Simulation summary

RbAg₂BrCl₂ [P2₁/m] by r2SCAN+rVV10 → Ag–Cl nearest-neighbor distance 2.54 Å, Ag–Br nearest-neighbor distance 2.76 Å, Rb–Cl nearest-neighbor distance 3.29 Å
Ca₃FeN₃ (calcium iron nitride) [Cmcm] by DFT-r2SCAN → Fe–N nearest-neighbor distance 1.80 Å, Ca–N nearest-neighbor distance 2.33 Å
Ag₂Bi₂NpS₆ (silver bismuth neptunium sulfide) [C2/m] by r2SCAN+rVV10 → Np–S nearest-neighbor distance 2.69 Å, Ag–S nearest-neighbor distance 2.70 Å, Bi–S nearest-neighbor distance 2.77 Å
La-Mg-In compound LaMg₅In₇ [Imm2] by DFT-r2SCAN → Mg–In nearest-neighbor distance 2.96 Å, NN In–In separation 2.98 Å, La–In nearest-neighbor distance 3.43 Å
Fe-Ir compound FeIr₃ [Pmmn] by DFT-r2SCAN → Fe–Ir nearest-neighbor distance 2.67 Å
CsCl3 [Pnma] by r2SCAN+rVV10 → NN Cl–Cl separation 2.20 Å, Cs–Cl nearest-neighbor distance 3.38 Å
RhPtGe₂ (rhodium platinum germanide) [P2₁/m] by DFT-r2SCAN → Rh–Ge nearest-neighbor distance 2.43 Å, Pt–Ge nearest-neighbor distance 2.50 Å
Ca2Pt4Al3Si [P-4m2] by DFT-r2SCAN → Pt–Al nearest-neighbor distance 2.48 Å, Pt–Si nearest-neighbor distance 2.48 Å, Ca–Pt nearest-neighbor distance 3.19 Å
Tl₂PuO₂Cl₄ [C2/m] by r2SCAN+U → Pu–O nearest-neighbor distance 1.73 Å, Pu–Cl nearest-neighbor distance 2.69 Å, Tl–Cl nearest-neighbor distance 3.27 Å
La-Co-Ga compound La₅Co₅Ga [Cmcm] by DFT-r2SCAN → NN Co–Co separation 2.37 Å, Co–Ga nearest-neighbor distance 2.51 Å, La–Co nearest-neighbor distance 2.74 Å
TaNbNi₂B₂ (tantalum niobium nickel boride) [Amm2] by DFT-r2SCAN → NN B–B separation 1.79 Å, Ni–B nearest-neighbor distance 2.23 Å, Nb–B nearest-neighbor distance 2.39 Å, Ta–B nearest-neighbor distance 2.39 Å
Zr5PdZn4 [P4/mmm] by DFT-r2SCAN → Zr–Zn nearest-neighbor distance 2.88 Å, Zr–Pd nearest-neighbor distance 2.89 Å
MgFe2(PO4)2 [C2/c] by r2SCAN+U → P–O nearest-neighbor distance 1.49 Å, Fe–O nearest-neighbor distance 1.96 Å, Mg–O nearest-neighbor distance 1.96 Å
C₈H₁₈N₄O₃ [C2/c] by r2SCAN+rVV10 → H–O nearest-neighbor distance 0.99 Å, H–N nearest-neighbor distance 1.03 Å, C–H nearest-neighbor distance 1.09 Å, C–O nearest-neighbor distance 1.42 Å, NN N–N separation 1.44 Å
LaIrGeP [P4/nmm] by DFT-r2SCAN → Ge–P nearest-neighbor distance 2.31 Å, Ir–Ge nearest-neighbor distance 2.45 Å, La–P nearest-neighbor distance 3.03 Å
Cs3Li2GaMo4O16 [I-42d] by DFT-r2SCAN → Mo–O nearest-neighbor distance 1.73 Å, Ga–O nearest-neighbor distance 1.82 Å, Li–O nearest-neighbor distance 1.93 Å, Cs–O nearest-neighbor distance 3.21 Å
Tl₃TmBi₂Te₆ (thallium thulium bismuth telluride) [C2/m] by r2SCAN+rVV10 → Tm–Te nearest-neighbor distance 3.06 Å, Bi–Te nearest-neighbor distance 3.14 Å, Tl–Te nearest-neighbor distance 3.38 Å
Hg2MnTa2Se6 [C2/m] by r2SCAN+rVV10 → Ta–Se nearest-neighbor distance 2.58 Å, Mn–Se nearest-neighbor distance 2.63 Å, Hg–Se nearest-neighbor distance 3.31 Å
Sr-Co-Ni compound SrCoNi₂ [R3̄m] by DFT-r2SCAN → Co–Ni nearest-neighbor distance 2.36 Å, Sr–Ni nearest-neighbor distance 2.92 Å
K2OsI2Cl4 [C2/m] by r2SCAN+rVV10 → Os–Cl nearest-neighbor distance 2.34 Å, Os–I nearest-neighbor distance 2.70 Å, K–Cl nearest-neighbor distance 3.23 Å
WMoTe₂Se₂ [P6̄m2] by r2SCAN+rVV10 → Mo–Se nearest-neighbor distance 2.55 Å, W–Te nearest-neighbor distance 2.70 Å
LiAc₄AgO₈ (lithium actinium silver oxide) [Cmmm] by DFT-r2SCAN → Ag–O nearest-neighbor distance 2.04 Å, Li–O nearest-neighbor distance 2.14 Å, Ac–O nearest-neighbor distance 2.47 Å
Sc-Ru-Pt compound Sc₃Ru₂Pt [P4/mmm] by DFT-r2SCAN → Sc–Ru nearest-neighbor distance 2.73 Å, Sc–Pt nearest-neighbor distance 2.83 Å
RbNa₆BiO₆ (rubidium sodium bismuth oxide) [R3̄m] by DFT-r2SCAN → Bi–O nearest-neighbor distance 2.17 Å, Na–O nearest-neighbor distance 2.27 Å, Rb–O nearest-neighbor distance 3.25 Å
Li2USn3Se6 [C2/m] by r2SCAN+rVV10 → Li–Se nearest-neighbor distance 2.81 Å, U–Se nearest-neighbor distance 2.82 Å, Sn–Se nearest-neighbor distance 2.90 Å
Ca-Ni-Sn compound Ca₂NiSn₃ [Cm] by DFT-r2SCAN → Ni–Sn nearest-neighbor distance 2.52 Å, Ca–Ni nearest-neighbor distance 3.14 Å, Ca–Sn nearest-neighbor distance 3.21 Å
ScZr2Ni4Ge4 [Immm] by DFT-r2SCAN → Ni–Ge nearest-neighbor distance 2.39 Å, Sc–Ge nearest-neighbor distance 2.76 Å, Zr–Ni nearest-neighbor distance 2.83 Å
TiCuGe (titanium copper germanide) [I4/mmm] by DFT-r2SCAN → Cu–Ge nearest-neighbor distance 2.52 Å, Ti–Ge nearest-neighbor distance 2.59 Å
RhPtGe (rhodium platinum germanide) [F4̄3m] by DFT-r2SCAN → Pt–Ge nearest-neighbor distance 2.49 Å, Rh–Ge nearest-neighbor distance 2.49 Å
PaOCl [R3̄m] by r2SCAN+rVV10 → Pa–O nearest-neighbor distance 2.28 Å, Pa–Cl nearest-neighbor distance 2.94 Å
CuRhSe₂ (copper rhodium selenide) [R3̄m] by DFT-r2SCAN → Cu–Se nearest-neighbor distance 2.26 Å, Rh–Se nearest-neighbor distance 2.49 Å
Sc-Mg-Pd-Sn compound ScMgPdSn [F4̄3m] by DFT-r2SCAN → Mg–Pd nearest-neighbor distance 2.93 Å, Sc–Pd nearest-neighbor distance 2.93 Å, Sc–Sn nearest-neighbor distance 2.93 Å